Simulation summary

crystal; symmetry; method; remark; mixing energy relative to Cd₂HgS₃ and Cd₂ZnS₃ in the Imm2 structure [meV atom⁻¹]
Cd4ZnHgS6; Cm; WC; doubtful: it includes the strain energy of another functional's geometry; 2.272